At the PBEsol level, PtRh5Co4 (Amm2) shows a volume per atom of 12.7 Å^3/atom.
According to r2SCAN, BeSiN2 (Pmc21) has a volumetric mass density of 3.26 g/cm^3, an E_hull (compound itself excluded from the hull) of 6 meV atom⁻¹ and a cohesive energy of the solid of 5.90 eV per atom. When BeSiN2 (wurtzite, P63mc) is measured, the density is 3.24 g/cm³ (X-ray density).